Compound, Symmetry, Case, Method, Result, experimental value
tetragonal Ni6 Sb1 Ta1, P4/mmm, -, MACE-MPA-0 (machine-learned potential), K0 179 GPa, -
trigonal Nb2 Re1 Se4 Te2, P3m1, -, rev-vdW-DF2, formation energy -0.5 eV atom⁻¹, -
tetragonal Al5 Co4 Pt1, P4/mmm, "biaxially strained by +1.6% in the (001) plane, cell otherwise fixed", SG4, density of states N(E) averaged over approximately EF ± 0.2 eV 0.430 states/eV per atom; energy relative to the unstrained structure 7.881 meV atom⁻¹; average in-plane stress (σxx + σyy)/2 (tensile > 0) 6.495 GPa, -
triclinic Ag1 Cl4 Ga1, P-1, -, HSEsol, "calculated direct gap Eg,dir 4.519 eV", -
anti-CdI2-type Ti2O, -, -, GFN1-xTB (tight binding), density of states N(E) averaged over approximately EF ± 0.2 eV 2.315 states/eV per atom; average electron speed at the Fermi level 0.795 10⁵ m/s, -
tetragonal Fe1 Mn2 Si1, P4/mmm, -, rMS-RPBEl, formation energy -0.3 eV atom⁻¹, -
cubic Ne, Im-3m, under biaxial strain of +2% in the (001) plane, HSE06+D3, calculated bandgap energy 14.7 eV, "unstrained Ne (fcc, Fm-3m): band gap 21.7 eV"
Ag3AuHg2O8, P-1, -1% uniaxial strain along [100], HSE06, calculated bandgap energy 2.0 eV, -
tetragonal Cu1 Ni1 Pt4 W2, P4/nmm, -, MACE-MPA-0 (machine-learned potential), K0 288 GPa, -
monoclinic As1 S4 Sc4, C2/m, +4.5% strain applied along the [100] axis, r2SCAN, average volume per atom 21 A^3/atom, -
rhombohedral ordered InAs0.4Sb0.6, R3m, -, vdW-DF-cx, formation energy -0.1 eV atom⁻¹, -
ZnO, P63mc, -, HSE06, "calculated direct gap Eg,dir 2.400 eV; directional harmonic mean hole mass ⟨1/mh*⟩⁻¹ 0.665 mₑ", "ZnO (wurtzite, P63mc): band gap 3.44 eV (low temperature), hole mass 0.59 m_e (single value)"